First-principles data

crystal  space group  theory  result
K2Al2As2O7  #164  r2SCAN  energy of formation -2.33 eV per atom
sulvanite-type Cu3NbSe4  -  r2SCAN  shear modulus 24.9 GPa; Young's modulus 61.4 GPa; Poisson ratio 0.23; density 5.48 g/cm³; hydrostatic bulk modulus 38.3 GPa; universal anisotropy index 0.28